Computed values

Q: What does BLYP give for In2Se (R-3m, rhombohedral) (on the lattice of In2S)?
A: The calculated band gap Eg is 0.00 eV.

Q: What does SevenNet-0 (machine-learned potential) give for Mo2Ti3Si2C7 (R3m, rhombohedral)?
A: The atomic volume is 12.3 Å^3/atom.

Task: estimate the r2SCAN meta-GGA result for ordered TiIn0.5Ga0.5 (P4/mmm, tetragonal).
Answer: density of states within about 0.2 eV of the Fermi energy 0.676 states/eV per atom and average electron speed at the Fermi level 3.557 10⁵ m/s

Task: estimate the DFT (PBEsol) result for Tl2HgSiSe4 (I-42m) (+2.4% shear strain between [110] and [001]) (remark: without LO-TO splitting).
Answer: highest optical phonon frequency at Γ 385 cm^-1